Simulation summary

crystal; system; theory; result
Heusler Co2FeSi(1 1 0) surface; film 6.0 angstroms in thickness; PBE; γ_surf 2.0 J m⁻²
Au (gold); (111) thin film, roughly 7 Å in thickness, outermost Au sites occupied by Cu; PBEsol; "average nearest-neighbor distance 2.641 Å; thickness between the outermost atoms 4.097 Å; separation between a replacement atom and the closest atom in the rest of the thin film 2.641 Å"